phonons alone in r²SCAN, at 300 K run on Hf2ZnSb3 [P-4m2] finished: electron λ_mfp (300 K, r2SCAN) = 4.9 nm
r2SCAN run on Rh3Tl2S2 [R-3m] finished: E_form = -0.4 eV atom⁻¹
Boltzmann equation in r²SCAN run on Zn5In2S8 [I-4m2] finished: fraction of the phonon thermal conductivity carried by interband tunneling at 300 K (r2SCAN BTE) = 1.61 %, κL,max/κL,min at 300 K (r2SCAN, BTE) = 1.07, smallest eigenvalue of the κL tensor at 300 K (r2SCAN-BTE) = 9.69 W m-1 K-1, mean fractional phonon linewidth at T = 300 K from r²SCAN Boltzmann transport calculations = 1.58 %, orientationally averaged κ_lat at 300 K from r2SCAN = 9.93 W m-1 K-1
r2SCAN run on Pd6Ag3Ge [C2/m] finished: middle principal plasma frequency normalised by the highest = 0.92, solar absorptivity of a planar surface = 36 %, T_vis (daylight, 10 nm thick film) = 28 %, plasmonic quality factor −ε1/ε2 at 633 nm = 0.39, reflectance at 633 nm = 60 %, variation of reflectance R with polarisation at 633 nm = 5 points
derived from AMSET without the carriers' screening of phonons (r²SCAN's bands fitted to HSE06's, with spin-orbit coupling), and from the phonons' Boltzmann equation (r²SCAN) run on Mg2SeS [P-4m2] finished: n-type zT_max at 600 K with κ_lat extrapolated from 300 K = 0.0177
r²SCAN+U run on tetragonal spinel cadmium manganite finished: V/N = 12 Å3/atom
G0W0@r²SCAN (with r²SCAN's spin-orbit coupling added) run on Ga4Sb3P [I-42m] finished: computed smallest direct gap from G0W0 with spin-orbit coupling = 0.96 eV, computed offset of the smallest direct gap above the band gap in G0W0 with SOC = 0.00 eV
r2SCAN run on Tc2N [P63/mmc] finished: current spin polarisation (positive for majority spin) = 0.00 %, minimum plasma frequency over all directions = 5.36 eV, maximum plasma frequency over all directions = 5.39 eV, ρ × λ = 9.2 10⁻¹⁶ Ω m², ρ0λ along the optimal transport axis = 9.1 10⁻¹⁶ Ω m², resistivity × electron MFP, worst axis = 9.3 10⁻¹⁶ Ω m²
r2SCAN run on CuZn2GaTe4 [I-42m] finished: κL along a at 300 K (BTE, r2SCAN) = 12.21 W m-1 K-1, lattice contribution to the thermal conductivity along b at 300 K (Boltzmann transport, r2SCAN meta-GGA) = 12.21 W m-1 K-1, c-axis lattice thermal conductivity at 300 K from the Boltzmann transport equation with r2SCAN = 12.10 W m-1 K-1, phonon mean free path at 50% cumulative lattice thermal conductivity at 300 K (BTE, r2SCAN) = 182.4 nm, direction-averaged phonon thermal conductivity of the isotopically pure crystal at 300 K from the Boltzmann transport equation with r2SCAN = 12.47 W m-1 K-1, r2SCAN BTE 4ph share of heat-carrying phonon scattering at T = 300 K = 15.0 %
r2SCAN run on Ca5VN5 [Pbcm] finished: magnetic moment per atom = 0.0 μB/atom
r2SCAN run on YAlTeO6 [P-31c] finished: r2SCAN-calculated ε_inf = 3.48
r2SCAN run on Li5MgIn2 [P42/mcm] finished: magnetic moment per atom = 0.0 μB/atom
phonons at Γ and the response to a field (r²SCAN+rVV10) run on KSb2Se4 [P-1] finished: zero-frequency dielectric constant ε(0) given to AMSET = 22.9, effective polar optical phonon energy = 18 meV
r2SCAN run on CaPbZr2O6 [P1], (0 1 0) face finished: surface energy per unit area = 1.2 J/m2
HSE06 run on dolomite-type CaSn(BO3)2 finished: maximum directional lattice thermal conductivity κ_lat at T = 300 K (BTE with HSE06 force constants) = 12.66 W m-1 K-1
Boltzmann equation in the hybrid HSE06 run on CuNiMnO4 [P4322], temperature: 300, grain: 20 finished: mean frequency-normalised phonon linewidth at 300 K from HSE06 Boltzmann transport = 2.20 %, relative weight of the Wigner coherence term in κ_lat at 300 K (BTE with the HSE06 hybrid functional) = 18.57 %